At the HSE06 on r2SCAN geometries level, an O atom (bonded to 3 Zn; 3.73 Å from the defect) at interstitial H (charge -1; as a hydroxyl; nearest metals Zn at 2.6 Å, In at 2.6 Å, In at 2.9 Å, In at 2.9 Å and In at 3.0 Å) in amorphous In-Ga-Zn oxide (In:Ga:Zn = 2:1:2) (remark: such values missed their lab check; a learned potential made the glass; it may ionize in a larger cell; metals trap two of the electrons, and in HSE06 such forms are almost never as stable as charge +1) shows a ¹⁷O C_Q of 3.44 MHz. According to HSE06 on r2SCAN geometries, an O atom (bonded to 4 In at 2.10 to 2.33 Å) in amorphous In-Zn mixed oxide with a molar In-to-Zn ratio of 5:1 (no defects, quench #6) (remark: such values missed their lab check; a learned potential made the glass) has a ¹⁷O C_Q of 3.47 MHz. According to LAK on r2SCAN geometries, an O atom (bonded to 1 In, 1 Ga and 2 Zn; 3.19 Å from the defect) at an O vacancy holding one H (charge -1; as H on metal; the missing O was bonded to 1 In and 3 Zn; nearest metals Zn at 2.0 Å, Zn at 2.2 Å, In at 2.2 Å, Zn at 2.4 Å and Zn at 3.2 Å) in a-In–Ga–Zn–O with cation ratio In:Ga:Zn = 2:1:3 (remark: such values missed their lab check; a learned potential made the glass; it may ionize in a larger cell; metals trap two of the electrons, and in HSE06 such forms are almost never as stable as charge +1) has a ¹⁷O C_Q of 4.24 MHz. According to HSE06 on r2SCAN geometries, an O atom (bonded to 3 In and 1 Ga; 3.15 Å from the defect) at an O vacancy with one H 2.8 Å away (charge -1; as H on metal; the missing O was bonded to 2 In and 2 Ga; the metals nearest to the vacant site are In at 1.8 Å, Ga at 1.9 Å, In at 2.2 Å, Ga at 2.5 Å and Ga at 3.6 Å) in amorphous In-Ga mixed oxide with a molar In-to-Ga ratio of 2:1 (remark: such values missed their lab check; a learned potential made the glass; metals trap two of the electrons, and in HSE06 such forms are almost never as stable as charge +1; includes a lasting rearrangement of the glass) has a ¹⁷O C_Q of 1.95 MHz. According to r2SCAN, an O atom (bonded to 1 In, 1 Ga and 1 Zn at 1.83 to 2.16 Å) in amorphous In-Ga-Zn oxide (In:Ga:Zn = 3:1:1) (defect-free, quenched sample 6) (remark: such values missed their lab check; a learned potential made the glass) has a ¹⁷O C_Q of 2.95 MHz and a η (EFG) of 0.24. At the HSE06 on r2SCAN geometries level, an O atom (bonded to 1 Ga and 2 Zn; 3.27 Å from the defect) at interstitial H (charge -1; as a hydroxyl; nearest metals Ga at 2.5 Å, Zn at 2.6 Å, Zn at 2.8 Å, Zn at 2.8 Å and Ga at 3.1 Å) in amorphous Ga-Zn mixed oxide with a molar Ga-to-Zn ratio of 1:1 (remark: such values missed their lab check; a learned potential made the glass; metals trap two of the electrons; includes a lasting rearrangement of the glass) shows a ¹⁷O C_Q of 4.55 MHz. According to LAK on r2SCAN geometries, an O atom (bonded to 1 In, 1 Ga and 1 Zn; 3.30 Å from the defect) at an O vacancy (charge +2; the missing O was bonded to 4 Zn; nearest metals Zn at 2.1 Å, Zn at 2.6 Å, Zn at 2.8 Å, Zn at 2.9 Å and Ga at 3.5 Å) in a-In–Ga–Zn–O with cation ratio In:Ga:Zn = 1:3:6 (remark: such values missed their lab check; a learned potential made the glass) has a ¹⁷O C_Q of 4.64 MHz. At the LAK on r2SCAN geometries level, an O atom (bonded to 4 In; 2.70 Å from the defect) at interstitial H (charge -1; as H on metal; nearest metals In at 1.9 Å, In at 2.1 Å, In at 2.9 Å, In at 3.3 Å and In at 3.4 Å) in amorphous In2O3 (remark: such values missed their lab check; a learned potential made the glass; usually not the lowest form at this charge) shows a ¹⁷O C_Q of 1.54 MHz. According to HSE06 on r2SCAN geometries, an O atom (bonded to 2 Ga and 1 Zn; 3.56 Å from the defect) at an O vacancy holding one H (charge +1; as H on metal; the missing O was bonded to 1 In and 2 Ga; nearest metals Ga at 1.8 Å, Ga at 2.2 Å, In at 3.3 Å, In at 3.4 Å and Ga at 3.5 Å) in amorphous In-Ga-Zn oxide (In:Ga:Zn = 1:2:1) (remark: such values missed their lab check; a learned potential made the glass) has a ¹⁷O C_Q of 5.47 MHz. According to r2SCAN, an O atom (bonded to 3 In; 2.92 Å from the defect) at an O vacancy (charge +2; the missing O was bonded to 3 In and 1 Ga; nearest metals In at 2.4 Å, In at 2.5 Å, Ga at 2.6 Å, In at 2.8 Å and Zn at 3.4 Å) in a-In–Ga–Zn–O with cation ratio In:Ga:Zn = 5:1:6 (remark: such values missed their lab check; a learned potential made the glass) has a ¹⁷O C_Q of 6.07 MHz and a η (EFG) of 0.48. According to LAK on r2SCAN geometries, an O atom (bonded to 2 Ga and 1 Zn; 2.83 Å from the defect) at interstitial H (charge +1; as a hydroxyl; nearest metals Zn at 2.5 Å, In at 2.5 Å, Ga at 2.7 Å, In at 2.7 Å and In at 2.9 Å) in a-In–Ga–Zn–O with cation ratio In:Ga:Zn = 2:1:1 (remark: such values missed their lab check; a learned potential made the glass; includes a lasting rearrangement of the glass) has a ¹⁷O C_Q of -4.91 MHz. At the HSE06 on r2SCAN geometries level, an O atom (bonded to 4 In; to 3 In without the defect; 3.82 Å from the defect) at interstitial H (charge +1; as a hydroxyl; nearest metals Ga at 2.3 Å, Ga at 2.5 Å, In at 2.7 Å, In at 2.8 Å and Ga at 3.3 Å) in amorphous In-Ga oxide (In:Ga = 1:1) (remark: such values missed their lab check; a learned potential made the glass; includes a lasting rearrangement of the glass; the sign means little, as η is near 1) shows a ¹⁷O C_Q of 2.59 MHz. According to r2SCAN, an O atom (bonded to 3 In, 1 Ga and 1 Zn at 1.97 to 2.60 Å) in amorphous In-Ga-Zn oxide (In:Ga:Zn = 4:1:1) (defect-free, quenched sample 5) (remark: such values missed their lab check; a learned potential made the glass) has a ¹⁷O C_Q of 1.83 MHz and a η (EFG) of 0.68. According to HSE06 on r2SCAN geometries, an O atom (bonded to 1 In and 4 Zn; 3.30 Å from the defect) at an O vacancy with one H 2.2 Å away (charge -1; as H on metal; the missing O was bonded to 1 In and 3 Zn; the metals nearest to the vacant site are Zn at 1.6 Å, In at 1.9 Å, Zn at 2.1 Å, Zn at 2.2 Å and Zn at 3.2 Å) in amorphous In-Zn mixed oxide with a molar In-to-Zn ratio of 1:3 (remark: such values missed their lab check; a learned potential made the glass; the structure isn't a minimum in HSE06; it may ionize in a larger cell; metals trap two of the electrons, and in HSE06 such forms are almost never as stable as charge +1) has a ¹⁷O C_Q of 1.92 MHz. According to HSE06 on r2SCAN geometries, an O atom (bonded to 2 In and 1 Zn; 3.26 Å from the defect) at an O vacancy (charge 0; the missing O was bonded to 3 In and 1 Zn; nearest metals In at 2.1 Å, In at 2.1 Å, Zn at 2.6 Å, In at 2.9 Å and Zn at 3.7 Å) in amorphous In-Ga-Zn oxide (In:Ga:Zn = 10:1:1) (remark: such values missed their lab check; a learned potential made the glass) has a ¹⁷O C_Q of -5.60 MHz. At the HSE06 on r2SCAN geometries level, an O atom (bonded to 4 Zn at 1.95 to 2.06 Å) (the higher in coupling of 2 such) in amorphous Ga-Zn mixed oxide with a molar Ga-to-Zn ratio of 1:5 (no defects, quench #6) (remark: such values missed their lab check; a learned potential made the glass) shows a ¹⁷O C_Q of 2.59 MHz. According to r2SCAN, an O atom (bonded to 2 Ga and 1 Zn; 2.66 Å from the defect) at an O vacancy (charge +2; the missing O was bonded to 1 In and 2 Ga; nearest metals In at 2.2 Å, Ga at 2.4 Å, Ga at 2.8 Å, Ga at 2.9 Å and Zn at 3.0 Å) in a-In–Ga–Zn–O with cation ratio In:Ga:Zn = 1:3:2 (remark: such values missed their lab check; a learned potential made the glass) has a ¹⁷O C_Q of 3.64 MHz and a η (EFG) of 0.39. At the HSE06 on r2SCAN geometries level, an O atom (bonded to 2 In, 1 Ga and 1 Zn; 3.45 Å from the defect) at interstitial H (charge +1; as a hydroxyl; nearest metals In at 2.5 Å, Ga at 2.5 Å, In at 2.6 Å, In at 2.7 Å and Zn at 2.8 Å) in a-In–Ga–Zn–O with cation ratio In:Ga:Zn = 3:1:2 (remark: such values missed their lab check; a learned potential made the glass) shows a ¹⁷O C_Q of -2.83 MHz. According to LAK on r2SCAN geometries, an O atom (bonded to 2 Ga; 1.63 Å from the defect) at interstitial H (charge -1; as a hydroxyl; nearest metals Zn at 2.3 Å, Ga at 2.4 Å, Ga at 2.5 Å, Zn at 2.6 Å and Ga at 3.3 Å) in amorphous Ga-Zn mixed oxide with a molar Ga-to-Zn ratio of 2:1 (remark: such values missed their lab check; a learned potential made the glass; it may ionize in a larger cell; metals trap two of the electrons) has a ¹⁷O C_Q of -3.95 MHz. At the HSE06 on r2SCAN geometries level, an O atom (neighbours Ga at 1.90 Å (which has 5 O), Zn at 1.93 Å (4 O), Zn at 1.97 Å (5 O), In at 2.64 Å (5 O); 2.66 Å from the defect) at an O vacancy (charge +2; the missing O was bonded to 2 In, 1 Ga and 1 Zn; nearest metals In at 2.4 Å, In at 2.5 Å, Ga at 2.6 Å, Zn at 2.9 Å and Zn at 3.0 Å) in a-In–Ga–Zn–O with cation ratio In:Ga:Zn = 3:2:1 (remark: such values missed their lab check; a learned potential made the glass) shows a ¹⁷O C_Q of -2.93 MHz and a η (EFG) of 0.45. At the HSE06 on r2SCAN geometries level, an O atom (bonded to 2 In and 2 Zn; 3.46 Å from the defect) at an O vacancy holding one H (charge -1; as H on metal; the missing O was bonded to 4 In; nearest metals In at 1.7 Å, In at 1.8 Å, In at 2.2 Å, In at 2.4 Å and Zn at 3.2 Å) in amorphous In-Ga-Zn oxide (In:Ga:Zn = 5:1:3) (remark: such values missed their lab check; a learned potential made the glass; it may ionize in a larger cell; metals trap two of the electrons, and in HSE06 such forms are almost never as stable as charge +1; the sign means little, as η is near 1) shows a ¹⁷O C_Q of -1.81 MHz. At the r2SCAN level, an O atom (bonded to 1 In and 3 Zn at 1.97 to 2.08 Å) in amorphous InGaZnO4 quenched at 3 K/ps (no defects, quench #6) (remark: such values missed their lab check; a learned potential made the glass) shows a ¹⁷O C_Q of -2.58 MHz and a η (EFG) of 0.63. At the r2SCAN level, an O atom (bonded to 3 Ga at 1.86 to 1.94 Å) in am-Ga2O3 (no defects, quench #7) (remark: such values missed their lab check; a learned potential made the glass) shows a ¹⁷O C_Q of 5.12 MHz and a η (EFG) of 0.48. At the LAK on r2SCAN geometries level, an O atom (bonded to 1 Ga and 2 Zn; 2.44 Å from the defect) at interstitial H (charge -1; as a hydroxyl; nearest metals Zn at 2.4 Å, Zn at 2.5 Å, In at 2.6 Å, Ga at 2.9 Å and Ga at 3.3 Å) in amorphous In-Ga-Zn oxide (In:Ga:Zn = 2:3:1) (remark: such values missed their lab check; a learned potential made the glass; metals trap two of the electrons, and in HSE06 such forms are almost never as stable as charge +1; includes a lasting rearrangement of the glass) shows a ¹⁷O C_Q of 3.85 MHz.